bare tungsten(110), reaction Ru(EtCp)(dmpd) → Ru(dmpd)* + EtCp* (Ru(EtCp)(dmpd) = (2,4-dimethylpentadienyl)(ethylcyclopentadienyl)ruthenium), 1.13 nm² surface unit cell
functional: rev-vdW-DF2//r2SCAN+rVV10
remark: not checked against measurements
ΔEr for forming the adsorbed products from the non-interacting reactants, with the surface annealed: -4.30 eV

amorphous InGaZnO4 (cooled at 3 K/ps), Zn atom (neighbours O at 1.90, 1.94 and 1.98 Å; nearest metal In at 2.93 Å; 2.08 Å from the defect) at an O vacancy (charge +1; the missing O was bonded to 1 Ga and 3 Zn; nearest metals Ga at 1.9 Å, Zn at 2.1 Å, Zn at 2.8 Å, Zn at 3.1 Å and Ga at 3.3 Å)
functional: LAK on r2SCAN geometries
remark: not checked against measurements; a learned potential made the glass; it may ionize in a larger cell; the isotropic part lacks core polarization; this form is never the stable one in HSE06
a_iso(⁶⁷Zn): 31.0 MHz
⁶⁷Zn hyperfine principal value (smallest in magnitude): 27.0 MHz
principal value of A(⁶⁷Zn) with the second-largest magnitude: 29.9 MHz
principal ⁶⁷Zn hyperfine coupling constant of largest magnitude: 36.1 MHz

clean (010) face of orthorhombic NiSi (Pnma, shortest axis b), O atom (bonded to C; O-C 1.14 Å; one of 2 alike) of intact adsorbed Co(CO)3(NO), surface concentration Γ = 0.89 nm⁻²
functional: RPBE ΔSCF on r2SCAN+rVV10 geometries
remark: not checked against measurements; the thin slab distorts; the surface is metastable, as it has a lower form; partly dissociated, with a bond stretched by over 18%; a bond of the surface opens
O 1s XPS chemical shift referenced to O bonded to C in the free Co(CO)3(NO) molecule after addition of the adsorbate-free surface's work function: -2.66 eV

Si2N2O in Cmc21, Al on Si's site next to interstitial H, charge +1, spin 1/2, about C1 symmetry, nucleus: O with 2 Si at 1.60 to 1.64 Å, 2.64 Å from the atom with the most spin
functional: HSE06
¹⁷O A_iso: -11.2 MHz
anisotropic ¹⁷O hyperfine coupling constant b (A∥ = a + 2b): -5.56 MHz
¹⁷O quadrupolar coupling constant CQ: -5.03 MHz
asymmetry parameter η: 0.27
Voronoi atomic spin population ρ: 0.029 electrons
s-orbital spin population in the atom's PAW sphere: 0.002 electrons

titanium-doped Hf0.5Zr0.5O2, monoclinic P21/c polymorph, 6.25% cation-site doping, epitaxially strained to the (001) plane of the polar phase at +2% biaxial strain, in its own lowest-energy orientation, single Hf15Zr15Ti2O64 SQS
functional: r2SCAN+rVV10
mean Born effective charge on Ti atoms: 5.14 e
mean Born effective charge on Hf atoms: 5.20 e
mean Born effective charge on Zr atoms: 5.28 e
mean Born effective charge on O atoms: -2.62 e

gas-phase dissociative electron attachment e⁻ + ZnMe(SH) → Zn(SH)⁻ + CH3
functional: PBE0-D3(BJ)//ωB97X-D3(BJ)
remark: not checked against measurements
thermochemical threshold at 0 K: 1.35 eV

clean (100) surface of TiN, reaction HfCp2Me2 → C12H15Hf* + H* (by C-H scission, with the H going to the surface's N; HfCp2Me2 = bis(cyclopentadienyl)dimethylhafnium), 1.16 nm² surface unit cell, gas-phase pressure of 10 Pa
functional: transition-state theory on r2SCAN+rVV10
remark: this method missed its lab check on sticking probabilities; the product can fall back, so it assumes a further step that takes 1 s; with estimated vibrations
log10 of net reaction events per site per second at 150 °C, disregarding competing reactions: -10.4
log10 of net reaction events per site per second at 250 °C, disregarding competing reactions: -10.9
log10 of net reaction events per site per second at 350 °C, disregarding competing reactions: -11.3
log10 of net reaction events per site per second at 450 °C, disregarding competing reactions: -11.5

gas-phase dissociative ionization e⁻ + Zr(SiMe3)Cl3 → ZrCl3 + SiMe3⁺ + 2 e⁻
functional: PBE0-D3(BJ)//ωB97X-D3(BJ)
remark: not checked against measurements
thermochemical threshold at 0 K: 8.61 eV